| compound | symmetry | method | result |
|---|---|---|---|
| intermetallic Sc₂Ag₃ | I4/mmm, #139 | r2SCAN | volume 19.1 Å³ per atom |
| intermetallic Ca₂Zn₆Ga | P3̄m1, #164 | r2SCAN | field gradient Vzz (Ca) -0.03 ×10²¹ V/m²; field gradient Vzz (Zn) -2.09 ×10²¹ V/m²; field gradient's asymmetry (Zn) 0.02; quadrupole coupling size (Zn) 6.17 MHz; highest NQR line (Zn) 1.85 MHz; field gradient Vzz (Ga) 1.76 ×10²¹ V/m² |